Simulation summary

HSE06 hybrid DFT run on ordered AgIn0.5Al0.5Se2 in I-4, #82, silicon-on-aluminum substitution (Si_Al) finished: transition level above valence band (+1/0) = 1.59 eV, transition level below conduction band (+1/0) = 0.02 eV
HSE06 hybrid DFT run on Mn2CrSbO6 in P21/c, (010) surface, ending in 2 O over MnO, from the bulk band edges finished: ionization potential = 6.25 eV
r²SCAN+rVV10 run on Sr2GaAlSe5 in Cmc21, self-trapped electron (remark: no self-trapped carrier was found) finished: trapping energy = 0.00 eV
HSE06 hybrid DFT run on MgCdZn2S4 in I-42m, (102) surface, ending in MgCdZn2S4 over MgCdZn2S4, from the bulk band edges finished: ionization potential = 6.84 eV
r²SCAN+rVV10 run on barium lanthanum sulfide Ba5LaS6 in C2/m, #12, (010) surface, top layer 2 Ba, then 2 S finished: surface energy = 0.80 J/m²
PBE0 run on β-silicon nitride, boron-boron pair (B_Si–B_Si) finished: transition level above valence band (-1/-2) = 2.29 eV
r²SCAN+U run on SnVSbO6 in P42nm, (110) surface, ending in 3 O over Sn2V2Sb2O6, from the bulk band edges finished: electron affinity = 4.90 eV
r²SCAN with HSE06 band edges run on diamond-cubic germanium in Fd-3m, #227, substitutional nickel impurity (Ni_Ge), under the most favorable growth conditions for the defect (remark: further charges may be stable) finished: formation energy with Fermi level at valence band top (charge 0) = 1.66 eV, formation energy with Fermi level at valence band top (charge -1) = 1.92 eV, formation energy with Fermi level at valence band top (charge -2) = 2.50 eV, formation energy with Fermi level at valence band top (charge -3) = 3.57 eV
r²SCAN with HSE06 band edges run on hexagonal perovskite Ba3MgSb2O9, antimony vacancy (V_Sb) finished: emission width at 300 K (hole capture at charge -2) = 0.71 eV
HSE06 hybrid DFT run on (11-1)-oriented ordered CuGaTe1.5Se0.5 surface in C2, #5, top layer GaTe, then CuTe, from the bulk band edges finished: electron affinity = 3.94 eV
RPA+ on r²SCAN's orbitals run on zincblende gallium phosphide, interstitial sodium (Na_i) diffusion, charge state +1 finished: migration barrier (in all three dimensions) = 1.13 eV
HSE06 hybrid DFT run on ZrSnF6 in P2/c, F vacancy, site 4g at 0.11 0.2 0.03 (remark: further charges may be stable) finished: transition level above valence band (+1/-1) = 4.04 eV, transition level below conduction band (+1/-1) = 0.99 eV